* initially bare amorphous HfO2, then modified (added HBr: 0.8 per nm²), recoil ejection of OH from the surface, kick along the outward normal to the group OH as a whole, which has 2 O-Hf bonds to the surface and whose O lies 1.17 Å below the highest atom, 1.19 nm² cell at 0 K: r2SCAN+rVV10 on r2SCAN geometries (remark: not checked against measurements; a learned potential made the glass) rigid separation energy of neutral OH from the surface (no atoms relaxed) 6.64 eV
* H-covered Si(110) (one H on each first-layer Si) after incorporating 4.8 HCl units per nm² of surface, recoil ejection of SiHCl2 from the surface, SiHCl₂ with 1 Si-Si bond to the surface given a translational kick straight out along the normal, its Si starting 1.91 Å under the highest atom, in a 1.25 nm² cell at 0 K: PBEsol on r2SCAN geometries (remark: the same calculation in r2SCAN missed its lab check on differences between elements' cohesive energies) rigid separation energy of neutral SiHCl₂ from the surface (no atoms relaxed) 2.98 eV
* molybdenum (110) (clean starting surface, added hydrogen coverage 14.3 nm⁻²), recoil ejection of Mo from the surface, outward normal kick, Mo site with 10 Mo-Mo and 3 Mo-H bonds to the surface, 1.08 Å down from the uppermost atom, 0.84 nm² surface cell at 0 K: r²SCAN (remark: this method missed its lab check on differences between elements' cohesive energies) neutral Mo removal energy at frozen geometry 7.87 eV
* non-crystalline InGaZnO₄ with OH, rearranged, then with 1.7 fluorine per nm² replacing OH, recoil ejection of F from the surface, outward normal impulse on the fluorine atom, bound to 1 surface indium atom and recessed 0.55 Å from the highest atom, 1.16 nm² simulation cell at 0 K: RPBE on r2SCAN geometries (remark: not checked against measurements; a learned potential made the glass) neutral F removal energy at frozen geometry 4.83 eV
* H/Si₀.₅Ge₀.₅(100)-(2×1) at a coverage of 1 H per dimer atom, recoil ejection of SiH from the surface, kick along the outward normal to the group SiH as a whole, which has 2 Si-Ge and 1 Si-Si bonds to the surface and whose Si lies 1.50 Å below the highest atom, 1.22 nm² cell at 0 K: PBEsol on r2SCAN geometries (remark: not checked against measurements) rigid separation energy of neutral SiH from the surface (no atoms relaxed) 6.77 eV
* aluminum (111) (clean starting surface, added bromine coverage 4.8 nm⁻²), recoil ejection of AlBr from the surface, kick along the outward normal to the group AlBr as a whole with ligands that it shared with its neighbours, which has 7 Al-Al and 1 Br-Al bonds to the surface and whose Al lies 3.38 Å below the highest atom, 0.83 nm² cell at 0 K: RPBE on r2SCAN geometries (remark: the same calculation in r2SCAN missed its lab check on differences between elements' cohesive energies) rigid separation energy of neutral AlBr from the surface (no atoms relaxed) 1.95 eV
* fluorinated monoclinic ZrO₂(-111) surface with 18.0 F atoms per nm², recoil ejection of ZrF from the surface, outward normal kick, whole ZrF moiety, anchored by 3 Zr-O and 4 Zr-F bonds, Zr 1.80 Å below the highest atom, 1.33 nm² cell, 0 K: r2SCAN+rVV10 on r2SCAN geometries (remark: not checked against measurements) rigid separation energy of neutral ZrF from the surface (no atoms relaxed) 20.28 eV
* rearranged form of fluorinated wurtzite ZnO(10-10), with F, recoil ejection of O from the surface, O bound to the surface by 3 O-Zn bonds and 1.73 Å lower than the top atom of the slab, kicked 50° off the outward normal along a random unobstructed azimuth, 1.34 nm² lateral cell, 0 K: r²SCAN (remark: not checked against measurements) neutral O removal energy at frozen geometry 6.69 eV
* monolayer MoS₂ with 2.9 F per nm² added, recoil ejection of F from the surface, 1.40 nm² slab at 0 K, outermost F launched along the outward normal, 1 bond to substrate Mo: HSE06 on r2SCAN geometries (remark: not checked against measurements) neutral F removal energy at frozen geometry 4.39 eV
* fluorinated α-Al2O3(1-102), with 8.2 terminal F and 8.2 bridging F per nm², recoil ejection of O from the surface, kick along the outward normal to the O atom, which has 4 O-Al bonds to the surface and lies 2.41 Å below the highest atom, 1.22 nm² cell at 0 K: r2SCAN+rVV10 on r2SCAN geometries (remark: not checked against measurements) neutral O removal energy at frozen geometry 10.58 eV
* Ge(100)-(2×1), with one H on each dimer atom, recoil ejection of GeH from the surface, kick along the outward normal to the group GeH as a whole, which has 3 Ge-Ge bonds to the surface and whose Ge lies 1.45 Å below the highest atom, 1.28 nm² cell at 0 K: r²SCAN (remark: this method missed its lab check on differences between elements' cohesive energies) rigid separation energy of neutral GeH from the surface (no atoms relaxed) 5.84 eV
* copper (110) (clean starting surface, added sulfur coverage 8.4 nm⁻²), recoil ejection of S from the surface, primary knock-on atom S in the topmost position, 4 S–Cu bonds to the slab, directed along the normal toward vacuum, 0.72 nm² cell, 0 K: r2SCAN+rVV10 on r2SCAN geometries (remark: the same calculation in r2SCAN missed its lab check on differences between elements' cohesive energies) neutral S removal energy at frozen geometry 5.06 eV